Simulation summary

At the PBEsol on HSE06 geometries level, the nitrogen-tin pair (N_{As}–Sn_{Ga}) in gallium arsenide (GaAs) (charge 0, spin 1/2, about C3v symmetry, nucleus: As with 3 Ga at 2.45 to 2.46 Å and 1 Sn at 2.67 Å, 4.31 Å from the atom with the most spin, mean of 3 alike) (remark: a mean over unlike nuclei or directions; the isotropic part lacks core polarization; in a test radical the isotropic part was over 25% off the all-electron value) shows an A_iso(⁷⁵As) of 104 MHz and an axial component T of the As-75 hyperfine tensor (A∥ = a_iso + 2T) of 21.5 MHz.